| compound | space group | system | theory | volume [Å³/atom] |
|---|---|---|---|---|
| GaAlN2 | P4/mmm | -1.5% uniaxial strain along [100] | r²SCAN | 8.8 |
| barium lanthanum zirconium oxide BaLaZr2O6 | P4/mmm | - | PBEsol | 14.3 |